{"formula": "Ba8Pd3Ag", "sg": "R-3m", "xc": "r²SCAN+rVV10", "remark": "metallic, and in good metals electrons carry most of the heat", "bulk-to-shear modulus ratio": 2.18, "longitudinal speed of sound [km s⁻¹]": 2.15, "transverse wave speed cT [km s⁻¹]": 1.15, "vm [km s⁻¹]": 1.28, "ΘD [K]": 107, "amorphous limit of the lattice thermal conductivity [W/m-K]": 0.19}
{"formula": "AgS₃YYb", "sg": "C2/m", "xc": "DFT-r2SCAN", "reflectance at a wavelength of 450 nm [%]": 25, "reflectance at a wavelength of 550 nm [%]": 22, "reflectance at a wavelength of 633 nm [%]": 21, "reflectance at a wavelength of 650 nm [%]": 20}
{"formula": "FrS₂Sc", "sg": "R-3m", "xc": "r²SCAN+rVV10", "n-type DOS effective mass [m_e]": 1.3, "effective DOS Nc (T = 300 K) [per cm³]": 3.7e+19, "energy separation between the two lowest conduction bands [eV]": 1.57, "hole effective mass [m_e]": 0.91, "m*_DOS,h [m_e]": 1.3, "hole effective density of states (Nv) at 300 K [per cm³]": 3.6e+19}
{"formula": "GaNi₂SbTi₂", "sg": "I-42d", "xc": "DFT-r2SCAN", "n-type DOS effective mass [m_e]": 1.6, "effective DOS Nc (T = 300 K) [per cm³]": 5.3e+19, "energy separation between the two lowest conduction bands [eV]": 0.00, "hole effective mass [m_e]": 1.5, "m*_DOS,h [m_e]": 5.8, "hole effective density of states (Nv) at 300 K [per cm³]": 3.5e+20}
{"formula": "GdNiO₂", "sg": "C2/m", "xc": "r²SCAN+U shifted to the HSE06 gap", "RI (long-wavelength limit)": 2.18, "high-frequency dielectric constant": 4.77, "index of refraction at 589 nm": 2.34, "optical birefringence (λ → ∞)": 0.252, "optical birefringence at 589 nm": 0.394, "Abbe number Vd": 8.3}
{"formula": "BiC₂GeHf₄", "sg": "P-6m2", "xc": "DFT-r2SCAN", "formation energy [eV/atom]": -0.76}
{"formula": "As₆Cs₃PaU₂", "sg": "C2/m", "xc": "r²SCAN+rVV10", "V/N [Å^3/atom]": 32.6}
{"formula": "AgLa₂N", "sg": "Cmcm", "xc": "DFT-r2SCAN", "formation energy [eV/atom]": -0.88}
{"formula": "AgBTi", "sg": "R3m", "xc": "DFT-r2SCAN", "remark": "metallic, and in good metals electrons carry most of the heat", "bulk-to-shear modulus ratio": 1.92, "longitudinal speed of sound [km s⁻¹]": 5.78, "transverse wave speed cT [km s⁻¹]": 3.21, "vm [km s⁻¹]": 3.57, "ΘD [K]": 451, "amorphous limit of the lattice thermal conductivity [W/m-K]": 1.2}
{"formula": "La₆Mg₂₃Se", "sg": "Fm-3m", "xc": "DFT-r2SCAN", "unscreened free-carrier plasma energy ħω_p [eV]": 1.94, "lowest plasmon energy [eV]": 10.80, "plasmonic FOM (−Re ε/Im ε) at 633 nm": 0.75, "fraction of incident sunlight absorbed by an opaque specimen [%]": 33, "luminous transmittance T_lum for a 10 nm thin film [%]": 27, "avg. Im ε_inter for λ from 800 to 2500 nm": 52}
{"formula": "AgRhF5", "sg": "C2/c", "xc": "DFT-r2SCAN", "theoretical E_CBM − E_VBM in the gapped spin channel [eV]": 1.33}
{"formula": "RbAg3HfSe4", "sg": "P-43m", "xc": "r²SCAN+rVV10", "energy above the convex hull [meV/atom]": 97, "atomization energy per atom [eV/atom]": 3.87, "theoretical density [g/cm3]": 5.44, "energy of formation including the spin-orbit interaction [eV/atom]": -0.774}
{"formula": "BaSrPt4", "sg": "F-43m", "xc": "DFT-r2SCAN", "real part of the dielectric constant at a wavelength of 633 nm": -5.2, "Im(ε) at 633 nm": 31}
{"formula": "Ag₂AuPd", "sg": "F-43m", "xc": "DFT-r2SCAN", "plasma frequency ωp [eV]": 6.72, "vF,rms [×10⁵ m/s]": 10.7, "figure of merit ρ0λ [×10⁻¹⁶ Ω m²]": 11.8}
{"formula": "SmCuPb", "sg": "P63mc", "xc": "DFT-r2SCAN", "Fermi-level DOS projected onto Sm 5d orbitals (per eV per Sm atom)": 0.24, "Fermi-level DOS projected onto Cu 3d orbitals (per eV per Cu atom)": 0.034, "Fermi-level DOS projected onto Pb 6s orbitals (per eV per Pb atom)": 0.002, "Fermi-level DOS projected onto Pb 6p orbitals (per eV per Pb atom)": 0.073}
{"formula": "AsSe₂SnY₄", "sg": "P2/m", "xc": "r²SCAN+rVV10", "bulk modulus B [GPa]": 74}
{"formula": "In₂Zn₄Zr₃", "sg": "C2/m", "xc": "DFT-r2SCAN", "shortest Zn–Zn distance [Å]": 2.45, "Zn–In nearest-neighbor distance [Å]": 2.62, "Zr–Zn nearest-neighbor distance [Å]": 2.93}
{"formula": "CuPdZn", "sg": "P2₁/m", "xc": "DFT-r2SCAN", "mean Bader basin volume V_Bader of Pd [Å3]": 16.4, "mean Bader basin volume V_Bader of Cu [Å3]": 11.9, "mean Bader basin volume V_Bader of Zn [Å3]": 11.6}
{"formula": "Ti5RhIr4", "sg": "P4/mmm", "xc": "DFT-r2SCAN", "Fermi-level DOS projected onto Ti 3d orbitals (per eV per Ti atom)": 1.27, "Fermi-level DOS projected onto Rh 4d orbitals (per eV per Rh atom)": 0.43, "Fermi-level DOS projected onto Ir 5d orbitals (per eV per Ir atom)": 0.37}
{"formula": "AgCu₂", "sg": "I4/mmm", "xc": "DFT-r2SCAN", "average Cu Bader charge [e]": 0.02, "average Ag Bader charge [e]": -0.03}
{"formula": "SrRu2Al2B", "sg": "P4/mmm", "xc": "DFT-r2SCAN", "elastic modulus c11 [GPa]": 316, "elastic modulus c12 [GPa]": 78.7, "elastic modulus c13 [GPa]": 38.2, "elastic modulus c33 [GPa]": 158, "elastic modulus c44 [GPa]": 66.0, "elastic modulus c66 [GPa]": 96.9}
{"formula": "Sr2YIrO6", "sg": "P21/c", "xc": "DFT-r2SCAN", "μ0M [T]": 0.17, "spin polarization P at the Fermi energy [%]": -100}
{"formula": "C11H10O5", "sg": "P21", "xc": "r²SCAN+rVV10", "V/N [Å^3/atom]": 8.8}
{"formula": "YPd2In3", "sg": "Immm", "xc": "DFT-r2SCAN", "bandwidth of hyperbolic dispersion [eV]": 0.00, "avg. Im ε_inter for λ from 800 to 2500 nm": 34}
{"formula": "O₄Rb₂Tc", "sg": "Pnma", "xc": "DFT-r2SCAN", "V/N [Å^3/atom]": 20.1}
{"formula": "Ca₂CoRh₂", "sg": "Immm", "xc": "DFT-r2SCAN", "average Ca Bader charge [e]": 1.32, "average Co Bader charge [e]": -0.15, "average Rh Bader charge [e]": -1.25}
{"formula": "AgIn₃Sr₃", "sg": "C2/m", "xc": "DFT-r2SCAN", "Fermi-level DOS projected onto Sr 4d orbitals (per eV per Sr atom)": 0.50, "Fermi-level DOS projected onto Ag 4d orbitals (per eV per Ag atom)": 0.064, "Fermi-level DOS projected onto In 5s orbitals (per eV per In atom)": 0.035, "Fermi-level DOS projected onto In 5p orbitals (per eV per In atom)": 0.81}
{"formula": "PbMgSn2Cl8", "sg": "P2/m", "xc": "DFT-HSE06", "theoretical bandgap energy [eV]": 3.65}
{"formula": "silver chromate (Ag₂CrO₄)", "sg": "Fd-3m", "xc": "DFT-r2SCAN", "4d orbital population per Ag atom (occupied states)": 9.8, "silver 4d band centre (filled states only, valence band top at zero) [eV]": -2.06, "3d orbital population per Cr atom (occupied states)": 3.9, "chromium 3d band centre (filled states only, valence band top at zero) [eV]": -4.58, "2p orbital population per O atom (occupied states)": 4.8, "oxygen 2p band centre (filled states only, valence band top at zero) [eV]": -3.58}
{"formula": "Fe₄Si", "sg": "I4/m", "xc": "DFT-r2SCAN", "3d orbital population per Fe atom (occupied states)": 6.8, "centre of gravity of the occupied Fe 3d states with respect to the Fermi energy [eV]": -2.76, "3p orbital population per Si atom (occupied states)": 3.3, "centre of gravity of the occupied Si 3p states with respect to the Fermi energy [eV]": -4.75}
{"formula": "La3YN4", "sg": "P2/c", "xc": "DFT-HSE06", "theoretical Eg (direct) [eV]": 0.86, "theoretical band gap with SOC [eV]": 0.77}
{"formula": "Au₄CaMg₂", "sg": "Immm", "xc": "DFT-r2SCAN", "plasma frequency ωp [eV]": 5.38, "vF,rms [×10⁵ m/s]": 8.78, "figure of merit ρ0λ [×10⁻¹⁶ Ω m²]": 15.9, "lowest plasma frequency ωp [eV]": 4.98, "ωp,max [eV]": 5.89, "ρλ product along the best axis [×10⁻¹⁶ Ω m²]": 13.0}